According to PBE, HgPd₂Pt (space group C2/m, monoclinic) (remark: without LO-TO splitting) has a highest zone-center phonon of 189 cm⁻¹.
At the MACE-MPA-0 (machine-learned potential) level, Mo4Re (space group C2/m) (remark: without LO-TO splitting) shows a highest zone-center phonon of 219 cm⁻¹.